* Ba₆Sr₂Pd(111) slab (Fm3̄m), film thickness 7.2 Å: DFT-PBEsol E_surf 0.3 J/m2
* Ta₇Se₁₂ (C2/m): r2SCAN+D3(BJ) atomic volume 21 Å^3/atom
* ordered WS₀.₂₅Te₁.₇₅ (Cm), neutral S interstitial (Sᵢ), 24-atom host supercell, chemical potentials taken from the elemental phases: PET-OMAD-S (machine-learned potential) (remark: doubtful: it includes the strain energy of another functional's geometry) formation enthalpy 1.1 eV
* ordered In₀.₆₂₅Ga₀.₃₇₅Te (I4/mmm), neutral In on the Te site (In(Te)) (next to 1 Ga and 5 In), 32-atom host supercell, chemical potentials taken from the elemental phases: DFT (LDA) (remark: doubtful: it includes the strain energy of another functional's geometry) formation enthalpy 1.0 eV